Computed values

crystal & symmetry & system & method & remark & average electron effective mass [m_e] & observed \\
\hline
HfZrSeS$_3$O$_2$ & - & nanosheet, biaxial strain ε$_∥$ = +1% & LDA & - & 0.77 & - \\
PdTe2 & - & sheet & GLLB-SC & doubtful & 0.48 & - \\
tetragonal Hf$_2$GeSiO$_8$ & #82 & - & mBJ & - & 1.51 & - \\
MoSSe & - & sheet, +2% biaxial strain in its plane & rSCAN & - & 0.43 & - \\
InAsO4 & P3121 & on the lattice of InPO4 & r²SCAN & - & 0.35 & - \\
tetragonal Rb$_3$NbO$_8$ & #121 & - & vdW-DF-cx & - & 2.05 & - \\
rhombohedral lithium indate & #166 & - & MS2 & - & 0.32 & - \\
orthorhombic ZrSi$_3$O$_8$ & #42 & - & r²SCAN & - & 0.74 & - \\
tetragonal KLaTi$_2$O$_6$ & #123 & under biaxial strain of +1% in the (001) plane & LDA & doubtful & 0.58 & - \\
monoclinic YCuSe$_2$ & #14 & - & BLYP & - & 0.26 & - \\
ordered Sn$_{0.5}$Ge$_{0.5}$Se & - & nanosheet, biaxial strain ε$_∥$ = +4.8% & LAK & - & 0.28 & - \\
brucite MgH$_2$O$_2$ & #164 & - & revTPSS & - & 0.43 & - \\
ZnCdGaIn3O8 & R3m & - & PBEsol & - & 0.18 & - \\
cubic Li$_2$KInF$_6$ & #225 & - & r²SCAN & - & 0.67 & - \\
rhombohedral ordered ZnSe$_{0.875}$Te$_{0.125}$ & #160 & ε_[0001] = -0.75%, uniaxial & PBEsol & - & 0.09 & - \\
BiSbTe$_3$ & - & nanosheet & rSCAN & - & 0.11 & - \\
Ga4PAs3 & R3m & -4.5% uniaxial strain along [0001], other dimensions held & PBE & - & 0.13 & GaP0.25As0.75 (alloy, F-43m): electron mass 0.15 m_e (5.7e+18 carriers per cm³, 300 K, n-type, reflectivity and Faraday rotation) \\
PNb2VO10 & Pm & - & LAK & doubtful & 4.73 & - \\
monoclinic Pb$_4$SnTe$_5$ & #12 & under biaxial strain of -0.5% in the (100) plane & PBEsol & doubtful & 0.12 & - \\
trigonal GaY$_2$BN$_4$ & #156 & - & SCAN & - & 0.21 & - \\
HfZrN$_2$Br$_2$ & - & nanosheet & LDA & - & 0.62 & - \\
InAlO3 & R3m & - & rSCAN & - & 0.32 & - \\
HfSnC2O8 & I-4m2 & at 1.5 GPa & vdW-DF-cx & doubtful & 0.60 & - \\
In3GaSe4 & P3m1 & -0.5% uniaxial strain along [0001] & PBE+D3(BJ) & doubtful: the gap is so narrow that the bands may be inverted & 0.07 & - \\
AlB3N4 & Imm2 & at 4 GPa & PBE+D3 & - & 0.49 & - \\
orthorhombic PbHfSi$_2$O$_8$ & #44 & - & BLYP & - & 0.29 & - \\
SnHgS2 & R3m & on the lattice of PbHgS2 & PBE & doubtful & 0.14 & - \\
trigonal Na$_2$PdC$_2$ & #164 & - & rSCAN & - & 0.23 & - \\
cubic perovskite lead metastannate & #221 & ε_[001] = +2%, uniaxial & PBEsol & - & 0.24 & - \\
cubic ordered Mg$_{0.75}$Cd$_{0.25}$O & #221 & - & PBEsol & - & 0.25 & - \\
trigonal GaAl$_2$N$_3$ & #156 & +1% (0001) biaxial strain, out-of-plane dimension fixed & PBEsol & - & 0.27 & - \\
orthorhombic ScCa$_2$TaO$_6$ & #25 & - & PBEsol & doubtful & 0.79 & - \\